First-principles data

O_N near the Si3N4/GaN polar-face interfaces (at a depth of 3.9 Å in GaN, measured from interface 1 between its Ga face (0001) and Si3N4) was studied in HSE06 (remark: one site in one model; shallow levels aren't counted), where its stable charge state for E_F from E_V to E_C in GaN equals 1 e.